LAK on r2SCAN geometries run on SiGe:V (F-43m, [V] = 1.5×10²¹ cm⁻³, 6.25% of the Si sublattice), ordered alloy, periodically repeated neutral dopants, lattice constants fixed at the undoped r2SCAN values, no SOC (remark: not checked against measurements) finished: energy of the L valley above the CBM (undoped) = 0.450 eV
r²SCAN run on GaSb (F-43m) with Te on 3.12% of the Sb sites (5.5×10²⁰ cm⁻³), periodic array of neutral dopants, at the undoped r2SCAN+rVV10 lattice, no spin-orbit coupling (remark: not checked against measurements) finished: energy of the L valley above the CBM (undoped) = 0.194 eV, change from undoped to doped in the band-edge-referenced energy of the L conduction valley = 0.009 eV, height of the valley at 0.81 of the Γ-to-X distance above the bottom of the conduction band in the pure host = 0.557 eV, (EΔ − Ec)_doped − (EΔ − Ec)_undoped for the conduction valley at k = 0.81 ΓX = 0.022 eV
TASK on r2SCAN geometries run on P-site-doped GaP (F-43m) with 3.9×10²⁰ C atoms per cm³ (1.56% of that sublattice), periodic dopants in the neutral charge state, lattice vectors of the r2SCAN-relaxed undoped host, spin-orbit effects omitted (remark: not checked against measurements) finished: energy of the L valley above the CBM (undoped) = 0.232 eV, change from undoped to doped in the band-edge-referenced energy of the L conduction valley = -0.031 eV, undoped-host Γ-valley offset EΓ − Ec = 0.797 eV, shift of the Γ-point conduction band valley relative to EC after doping = -0.073 eV
LAK on r2SCAN geometries run on Ge-site-doped SiGe (F-43m) with 3.7×10²⁰ Se atoms per cm³ (1.56% of that sublattice), ordered alloy, periodically repeated neutral dopants, lattice constants fixed at the undoped r2SCAN values, no SOC (remark: not checked against measurements; its carriers are neither clearly free nor bound) finished: energy of the L valley above the CBM (undoped) = 0.451 eV
TASK on r2SCAN geometries run on AlSb (F-43m) with Ge on 3.12% of the Sb sites (5.4×10²⁰ cm⁻³), periodic array of neutral dopants, at the undoped r2SCAN+rVV10 lattice, no spin-orbit coupling (remark: not checked against measurements) finished: energy of the L valley above the CBM (undoped) = 0.373 eV, change from undoped to doped in the band-edge-referenced energy of the L conduction valley = -0.007 eV, undoped-host Γ-valley offset EΓ − Ec = 0.956 eV, shift of the Γ-point conduction band valley relative to EC after doping = -0.026 eV
r²SCAN run on As-site-doped GaAs (F-43m) with 3.4×10²⁰ Sb atoms per cm³ (1.56% of that sublattice), periodic dopants in the neutral charge state, lattice vectors of the r2SCAN-relaxed undoped host, spin-orbit effects omitted (remark: not checked against measurements) finished: energy of the L valley above the CBM (undoped) = 0.410 eV, change from undoped to doped in the band-edge-referenced energy of the L conduction valley = -0.011 eV
LAK on r2SCAN geometries run on P-site-doped GaP (F-43m) with 3.9×10²⁰ Si atoms per cm³ (1.56% of that sublattice), periodic dopants in the neutral charge state, lattice vectors of the r2SCAN-relaxed undoped host, spin-orbit effects omitted (remark: not checked against measurements) finished: energy of the L valley above the CBM (undoped) = 0.229 eV, change from undoped to doped in the band-edge-referenced energy of the L conduction valley = 0.003 eV, undoped-host Γ-valley offset EΓ − Ec = 0.660 eV, shift of the Γ-point conduction band valley relative to EC after doping = 0.002 eV